First-principles data

## 4H-carborundum, defect pair of As replacing Si and vanadium replacing Si, 4H polytype, charge 0, spin 1, on the hexagonal site of Si and the quasi-cubic site of Si, about Cs symmetry, nucleus: V with 4 C at 2.01 to 2.07 Å, part of the defect and with the most spin
HSE results
remark: not checked against measurements
quadrupole coupling eQVzz/h of ⁵¹V: -0.49 MHz
field-gradient asymmetry η: 0.13